Computed values

GFN1-xTB (tight binding) run on Al2In2NP2As (Pm, monoclinic) finished: bulk modulus K = 68 GPa
PET-OMAD-S+D3(BJ) (machine-learned potential) run on GaAlSeS (P3m1, trigonal) finished: bulk modulus K = 40 GPa
SevenNet-0 (machine-learned potential) run on Ru-Cu compound RuCu3 (Pm-3m, cubic) finished: bulk modulus K = 177 GPa
MACE-MPA-0 (machine-learned potential) run on Pd-Pt-Ag compound Pd2Pt3Ag4 (Fmm2, orthorhombic) finished: bulk modulus K = 135 GPa
PBEsol run on yttrium gold phosphide (YAu3P) (P4mm, tetragonal) finished: bulk modulus K = 129 GPa
HSE06 run on rubidium thallium selenide (RbTlSe) (R3m, rhombohedral) finished: bulk modulus K = 13 GPa
PBEsol run on W-Rh compound W3Rh (Pm-3m, cubic) finished: bulk modulus K = 311 GPa
r2SCAN run on ZnAlGaSe2STe (P1, triclinic) finished: bulk modulus K = 43 GPa
PBEsol run on Sr6STeSe4 (C2/m, monoclinic) finished: bulk modulus K = 44 GPa
PET-MAD-S 1.6 (machine-learned potential) run on Ta-Nb compound TaNb5 (C2/m, monoclinic) finished: bulk modulus K = 109 GPa
PBEsol run on calcium zinc oxide (CaZnO2) (P4/mmm, tetragonal) finished: bulk modulus K = 138 GPa
PBEsol run on cadmium scandium indium oxide (Cd2ScIn3O8) (R-3m, rhombohedral) finished: bulk modulus K = 143 GPa
PBEsol run on Cu-Zn compound CuZn5 (R32, rhombohedral) finished: bulk modulus K = 111 GPa
PET-OMAD-S+D3(BJ) (machine-learned potential) run on Cu2SnCl6 (R3) finished: bulk modulus K = 23 GPa
PBEsol run on LiAlSe2 (R-3m) finished: bulk modulus K = 53 GPa
PBEsol run on strontium calcium tin oxide (SrCa2SnO) (P4/mmm, tetragonal) finished: bulk modulus K = 55 GPa
PET-MAD-S 1.6 (machine-learned potential) run on gold copper vanadium telluride (Au2CuVTe4) (P-42m, tetragonal) finished: bulk modulus K = 35 GPa
EAM (force field) run on W-Ag compound WAg5 (R32, rhombohedral) finished: bulk modulus K = 112 GPa
HISS run on Sr3SbBr3 (Pm-3m) finished: bulk modulus K = 28 GPa
PBEsol run on Ca3Sn2GeTe6 (P1, triclinic) finished: bulk modulus K = 38 GPa
PBEsol run on CoGeSi (F-43m) finished: bulk modulus K = 156 GPa
PBEsol run on Cs4K2Rb2Se3S (Fmm2, orthorhombic) finished: bulk modulus K = 15 GPa
HISS run on Al-Co-Rh-Ni compound AlCoRhNi (Pmmm, orthorhombic) (remark: doubtful: it relaxed to a cell whose proportions differ from the given one's by over 8%) finished: bulk modulus K = 165 GPa
PBEsol run on indium gallium aluminum antimonide (In2GaAl3Sb6) (C222, orthorhombic) finished: bulk modulus K = 50 GPa